| Compound | Case | Theory | Remark | Result |
|---|---|---|---|---|
| In-Ga-Zn oxide (amorphous, 3:1:2 metal atomic ratio) | O atom (bonded to 2 In and 1 Ga; 3.48 Å from the defect) at an O vacancy (charge 0; the missing O was bonded to 2 In and 2 Zn; nearest metals Zn at 1.7 Å, In at 2.0 Å, Zn at 2.3 Å, In at 2.5 Å and In at 3.2 Å) | DFT (r2SCAN) | such values missed their lab check; a learned potential made the glass; it may ionize in a larger cell | ¹⁷O C_Q 5.51 MHz; asymmetry parameter η of the electric field gradient tensor 0.34 |
| Zn and Ti co-doped wurtzite GaN (25% and 25% of cation sites, respectively) | stress-free, one quasi-random Ga24Zn12Ti12N48 cell, single domain | hybrid DFT (HSE06) | the same calculation in r2SCAN+rVV10 missed its lab check | 33 component of the piezoelectric strain tensor d 5.0 pm/V; 31 component of the piezoelectric strain tensor d -2.1 pm/V; 15 component of the piezoelectric strain tensor d -2.1 pm/V; effective piezoelectric coefficient d33,f of a clamped film along c 3.29 pm/V |
| Ir self-diffusion along the coincidence interface of Ir(111) with N-terminated wurtzite AlN(000-1) | matched at 4:3 surface cells, rotated by 30°, AlN strained by 1% and 1% | RPBE | the same calculation in r2SCAN missed its lab check; an idealized interface | iridium vacancy migration barrier in the [-101] direction 1.38 eV; iridium vacancy migration barrier in the [1-21] direction 1.38 eV; Ir self-interstitial migration energy along [-101] 2.25 eV; Ir self-interstitial migration energy along [1-21] 2.25 eV |
| slab model of the monoclinic Hf0.5Zr0.5O2 (011) surface (P21/c, free-standing, 8 cation layers) | Hf and Zr in alternate planes, with 3 × (O replaced by 2 F) on each face per 38 Å² cell | r²SCAN+rVV10 | not checked against measurements; the k-mesh can miss a band edge | electron affinity from the bulk band edge for the surface with the higher vacuum level 5.41 eV; electron affinity from the bulk CBM at the surface with the lower vacuum level 5.35 eV |
| aqueous cleavage of the Si-O bond of Si(OH)2-O in the ring Si(OH)2O(Si(OH)2O)3 (a cluster model of SiO2) by HF2⁻ | 3 further explicit waters, etchant at 1 mol/L, associative path | LC-ωPBE-D3(BJ)/SMD//B3LYP-D4 | this method missed its lab check; the change with temperature is unreliable | base-10 logarithm of the per-bond Eyring rate in s⁻¹ at 80 °C and an etchant concentration of 1 mol L⁻¹ 5.0 |
| Sc-doped polar orthorhombic ZrO2 (Pca2₁) with Sc on 12.5% of cation sites and charge-compensating vacancies on 3.12% of O sites | stress-free, one quasi-random Zr28Sc4O62 cell, single domain, axis 1 the long one and 3 along the polarization as counted from fluorite | DFT-PBEsol | not checked against measurements | 31 component of the piezoelectric strain tensor d 10.9 pm/V; 32 component of the piezoelectric strain tensor d -7.7 pm/V; 15 component of the piezoelectric strain tensor d 2.0 pm/V; 24 component of the piezoelectric strain tensor d 18.4 pm/V |
| amorphous InGaZnO4 | O atom (bonded to 2 In and 2 Zn; 2.72 Å from the defect) at an O vacancy holding one H (charge +1; as H on metal; the missing O was bonded to 3 In and 1 Zn; nearest metals Zn at 1.8 Å, In at 2.1 Å, In at 2.4 Å, In at 2.5 Å and Ga at 3.6 Å) | DFT (r2SCAN) | not checked against measurements; a learned potential made the glass; without the cell's charged background, about 0.2 eV higher per unit of positive charge; with the core hole its sign may differ | ΔEB(O 1s, initial state) with respect to the pristine-film O average 0.72 eV; change in the atom's initial-state O 1s binding energy on introducing the defect 0.36 eV |
| bare C54-phase TiSi2(001) | surface Si atom (bonded to Si and 3 Ti, and to N of the adsorbate; level with the adsorbate-free surface's top heavy atom; one of 2 alike) beside intact adsorbed NO, coverage 0.64 per nm² | r²SCAN+rVV10 | the thin slab distorts; the surface is metastable, as it has a lower form; at best metastable, as a reacted form is lower | d(Si–Si) 2.56 Å; shortest Si–Ti bond 2.60 Å; maximum Si–Ti bond length 2.83 Å; surface–adsorbate Si–N bond length 1.88 Å |
| zinc-blende BAs | ruthenium at an interstitial site (Ru_i) | DD-RSH-CAM | a lower state may be missing; this method missed its lab check on levels | photoluminescence linewidth at 300 K for recombination of a conduction-band electron with the defect in charge state +1 0.32 eV |
| clean Ru(0001) | reaction HfCp2Cl2 → Hf(C5H5)2Cl* + Cl* (HfCp2Cl2 = dichlorobis(cyclopentadienyl)hafnium) at a full inhibitor layer of bis(dimethylamino)dimethylsilane (bound by SiMe2(NMe2)2 → SiC6H17N2* + ½ H2; 1.9 per nm²), less one molecule per cell,, 1.57 nm² cell | r²SCAN+rVV10 | not checked against measurements; from a constrained structure, not a true saddle | ETS relative to the separated reactants -0.76 eV; Ea from the adsorbed state 0.47 eV; TS energy on the inhibited surface relative to that on the uninhibited surface, each at its best site 1.49 eV |
| substitutional fluorine impurity (F_O) in amorphous In-Ga-Zn-O of composition In:Ga:Zn = 5:1:3 | Fermi level at the conduction band minimum, against ½F2 and ½O2 | DD-PBE0 | a learned potential made the glass; not checked against measurements; some sites trap no further electrons; some of its traps are shallow in r2SCAN, and may ionise in a larger cell | formation energy spread (1σ) over sites at charge -1 0.68 eV |
| amorphous In-Ga oxide (In:Ga = 2:1) | In atom (bonded to 5 O at 2.09 to 2.27 Å), defect-free, quenched sample 1 | r²SCAN with semicore states | such values missed their lab check, which had only other elements; a learned potential made the glass | ¹¹⁵In NQCC (C_Q) 262 MHz |